r2SCAN meta-GGA predicts that a configurationally random alloy of Cr0.5Mo0.5 in Im-3m has a mean separation between nearest-neighbor chromium atoms of 2.64 angstrom, a mean nearest-neighbour Cr–Mo distance of 2.65 angstrom and a mean separation between nearest-neighbor molybdenum atoms of 2.66 angstrom. r2SCAN with HSE06 band edges predicts that a Cd vacancy in orthorhombic CdCu2GeSe4 (remark: further charges may be stable) has a (−1/−2) level relative to the valence band maximum of 0.20 eV and a (−1/−2) level's depth below the conduction band minimum of 0.74 eV. r2SCAN with HSE06 band edges predicts that a native O interstitial in Ga4Sr3O9 in P-1 (remark: further charges may be stable) has an unpaired-spin count for q = +1 of 1, an unpaired-spin count for q = 0 of 0.00 and an unpaired-spin count for q = -2 of 0.00. HSE06 hybrid DFT gives the complex formed by a Ga vacancy and Te replacing As in CuAu-I ordered In0.5Ga0.5As (an ordered alloy) (remark: v_Ga can rearrange into a lower defect) a binding energy of the complex (> 0 is attractive) for p-type limit, E_F = E_v of 0.74 eV, a binding energy of the complex (> 0 is attractive) for E_F = E_v + E_g/2 of 1.05 eV, a binding energy of the complex (> 0 is attractive) for n-type limit, E_F = E_c of 1.28 eV and a binding energy of the complex (> 0 is attractive) for neutral pair from neutral constituents of 1.37 eV. r2SCAN+rVV10 predicts that the (001) GaInZnTeSe3 surface in P1 (terminated by a half-occupied layer of Ga, with Te beneath, from the bulk band edges) has an ionization potential of 5.6 eV. r2SCAN meta-GGA gives the (010) surface of MgSiAsP in Cc (ending in P over Si) an offset of the empty surface band minimum below the bulk CBM of 0.25 eV and a mean in-plane tensile surface stress of 0.7 N/m. HSE06 hybrid DFT gives the (100) Ta2NdRbO7 surface in P4/mmm (RbNdO2-terminated, with Ta2O5 beneath, from the bulk band edges) (remark: 4f levels left out) an ionization potential of 5.4 eV. HSE06 hybrid DFT gives the complex formed by Si replacing Hf and Si replacing Hf in monoclinic HfO2 in P21/c a spin magnetic moment in the +1 charge state of 1 μ_B, a spin magnetic moment in the 0 charge state of 0 μ_B and a spin magnetic moment in the -2 charge state of 0 μ_B. r2SCAN meta-GGA predicts that the (110) Sn2Cu4Sr surface in I4/mcm (terminated by a half-occupied layer of Sr, with Sn beneath) has a vertical relaxation of surface strontium (negative towards the centre of the slab) of -0.20 angstrom. r2SCAN with HSE06 band edges gives Be vacancy in zinc-blende BeSe in F-43m (remark: further charges may be stable) an unpaired-spin count for q = -1 of 1 and an unpaired-spin count for q = -2 of 0.00. r2SCAN with HSE06 band edges predicts that Ga replacing Be in antifluorite Be2C (in the growth that favours it most) has a defect formation enthalpy with the Fermi energy at midgap of 3.05 eV. r2SCAN meta-GGA gives the (100) CuY2KS4 surface in Cmcm (CuY2KS4-terminated, with CuY2KS4 beneath) a vertical relaxation of surface potassium (negative towards the centre of the slab) of 0.13 angstrom, a vertical relaxation of surface copper (negative towards the centre of the slab) of -0.35 angstrom and a vertical relaxation of surface yttrium (negative towards the centre of the slab) of -0.28 angstrom.